First-principles data

Calculations on the initial uptake of bis(acetylacetonato)dicarbonylruthenium with no inhibitor on clean Ru(0001) versus hydroxylated monoclinic ZrO2(-111) with bridging OH at 4.5 per nm² (precursor supplied at 10 Pa) with transition-state theory on rev-vdW-DF2//r2SCAN+rVV10 (no better than guessing on published processes) (remark: this method missed its lab check on sticking probabilities; first steps on ideal surfaces, not a film's selectivity; the limits are for a further step that takes 1 s or no time; this approach missed its lab check on selectivity; uptake on Ru(0001) may be too high; uptake on ZrO2 may be too high) yield a lower bound on the base-10 logarithm of the uptake rate on Ru(0001) relative to ZrO2 at 150 °C of 0.0, a lower bound on the base-10 logarithm of the uptake rate on Ru(0001) relative to ZrO2 at 350 °C of 5.7, an upper limit of log10(R_Ru(0001)/R_ZrO2) for uptake at 150 °C of 4.9 and an upper limit of log10(R_Ru(0001)/R_ZrO2) for uptake at 350 °C of 8.6.